First-principles data

Crystal  Symmetry  Method  Calculated widest gap in the density of states around EF [eV]  Calculated energy gap between occupied and unoccupied states [eV]
GeO8Sn6  No. 186  HSE06  2.662  2.662